When Ca2AgAsSe (P6_3/mmc) is calculated with HSE, the calculated direct band gap is 0.99 eV, the calculated E_g (with SOC) is 0.91 eV, the volumetric mass density is 4.65 g/cm^3 and the energy above the convex hull of competing phases is 52 meV atom⁻¹.
When Ba3Cu2ScInO5Te2 (Cmmm) is calculated with HSE, the calculated direct band gap is 1.95 eV, the calculated E_g (with SOC) is 1.72 eV, the volumetric mass density is 6.49 g/cm^3 and the energy above the convex hull of competing phases is -6 meV atom⁻¹.
When CaLaAlO4 (I4mm) is calculated with HSE, the calculated direct band gap is 4.94 eV and the calculated E_g (with SOC) is 4.48 eV.
We ran HSE on FeAlVO4 (Imma) and found that its calculated direct band gap is 1.14 eV.
We ran HSE on Mg2Zn5O7 (P2_1) and found that its calculated direct band gap is 3.26 eV, its volumetric mass density is 4.86 g/cm^3 and its energy above the convex hull of competing phases is 21 meV atom⁻¹.
When K4SnSe4 (P-42_1c) is calculated with HSE, the calculated direct band gap is 2.85 eV and the calculated E_g (with SOC) is 2.78 eV.
When SrLa2O4 (Fd-3m) is calculated with HSE, the calculated direct band gap is 5.14 eV and the calculated E_g (with SOC) is 5.11 eV.
We ran HSE on BiCuOSe (P4/nmm) and found that its calculated direct band gap is 1.24 eV.
We ran HSE on Nb2O4(CO3) (P-1) and found that its calculated direct band gap is 4.40 eV and its calculated E_g (with SOC) is 4.03 eV.
When half-Heusler HfCoSb (F-43m) is calculated with HSE, the calculated direct band gap is 2.53 eV and the calculated E_g (with SOC) is 1.46 eV.
When PbTi2O6 (C2/m) is calculated with HSE, the calculated direct band gap is 2.58 eV and the calculated E_g (with SOC) is 2.29 eV.
When Ba2GeO4 (C2/m) is calculated with HSE, the calculated direct band gap is 5.66 eV.